Q: What does DFT (r2SCAN) give for La<sub>4</sub>Sn<sub>5</sub>Ge<sub>2</sub> (#10)?
A: The average volume per atom is 28.6 Å^3/atom.

Q: What does DFT (r2SCAN) give for AcHSe (#194)?
A: The average volume per atom is 22.1 Å^3/atom.

Task: estimate the r2SCAN+U+rVV10 result for Mn<sub>2</sub>IrBr<sub>8</sub> (#12).
Answer: average volume per atom 27.4 Å^3/atom

Q: What does DFT (r2SCAN) give for TaNbAuZn (Cmm2)?
A: The average volume per atom is 16.8 Å^3/atom.